Calculated properties

crystal  theory  remark  activation energy from the adsorbed reactant [eV]  TS energy vs. gas-phase reactant [eV]
the reaction CH3CHCH2* → CH3CHCH* + H* on Ru(0001)  r2SCAN+rVV10//rev-vdW-DF2  the same calculation in rev-vdW-DF2 missed its lab check  0.24  -1.50